MgAlSbTe (No. 29), Zn_{Al} center / r2SCAN+rVV10, against HSE06's band edges / Zn acceptor level above the valence band maximum 0.48 eV / depth of the defect's deepest level from the nearer band edge 0.48 eV